DFT results

Crystal; Space group; Theory; Remark; Volume [Å³ per atom]
Sn5S2Te3; Cm; vdW-DF2; doubtful: it relaxed to a cell whose proportions differ from the given one's by over 8%; 35.0